Computed values

The reaction [C6H5S]* + Ru(tmm)(CO)3 → [C6H5S]Ru(tmm)(CO)2* + CO (Ru(tmm)(CO)3 = tricarbonyl(trimethylenemethane)ruthenium) at a full inhibitor layer of benzenethiol (bound by PhSH + NH2* → C6H5S* + NH3; 3.4 per nm²), less one molecule per cell, on amorphous Si3N4 with 4.3 NH2 and 4.3 NH per nm² (1.16 nm² cell, gas at 10 Pa) was studied in transition-state theory on r2SCAN+rVV10 (remark: not checked against measurements; its edge-sharing tetrahedra may be unusually reactive; no saddle was found; one patch of a glass that a learned potential made; the products lie above the transition state; the slab has a lower form; with estimated vibrations), where its log10 of the net rate per site in s⁻¹, ignoring competing reactions (150 °C) equals -19.2, its log10 of the net rate per site in s⁻¹, ignoring competing reactions (250 °C) equals -15.4 and its log10 of the net rate per site in s⁻¹, ignoring competing reactions (350 °C) equals -12.7. Within transition-state theory on r2SCAN+rVV10, the reaction Mo(CO)6 → MoC6O6(CH3)* (in which the surface's Si-C bond parts, with what it took from the surface in brackets) on amorphous SiO<sub>2</sub> surface with a Si-CH<sub>3</sub> density of 4.1 nm⁻² (1.45 nm² periodic slab, gas held at 10 Pa) (remark: this method missed its lab check on sticking probabilities; may include the release of crowding strain; one patch of a glass that a learned potential made; the slab may have a lower form; with estimated vibrations) is found to have a log10 of the net rate per site in s⁻¹, ignoring competing reactions (150 °C) of -35.3, a log10 of the net rate per site in s⁻¹, ignoring competing reactions (250 °C) of -28.4, a log10 of the net rate per site in s⁻¹, ignoring competing reactions (350 °C) of -23.7 and a log10 of the net rate per site in s⁻¹, ignoring competing reactions (450 °C) of -20.2.